{"compound": "self-trapped holes (a peroxide at charge +2) in amorphous InGaZnO4 (cooled at 3 K/ps)", "system": "charge +2, as a peroxide ion, with O bonded to In at 2.19 Å, In at 2.32 Å, Zn at 2.34 Å, and O bonded to Ga at 2.06 Å, In at 2.37 Å, Zn at 2.46 Å", "method": "DFT (r2SCAN)", "remark": "a learned potential made the glass", "d_O–O [Å]": 1.482, "wavenumber of the highest harmonic normal mode of the defect in a frozen host [1/cm]": 870, "average partial charge of that oxygen from Bader analysis [e]": -0.71}